Formula	Space group	Method	Result
La2Ag2O2TeSe	P4mm	DFT-r2SCAN	Ag 4d orbital occupancy per atom 9.9; DOS-weighted average of E − E_VBM over occupied Ag 4d states -4.09 eV; La 5d orbital occupancy per atom 1.3; DOS-weighted average of E − E_VBM over occupied La 5d states -3.65 eV; La 4f orbital occupancy per atom 0.2; DOS-weighted average of E − E_VBM over occupied La 4f states -2.77 eV
Rb2BaUTe4	P2/m	r2SCAN+rVV10	VB1–VB2 splitting in the spin channel of the VBM 0.34 eV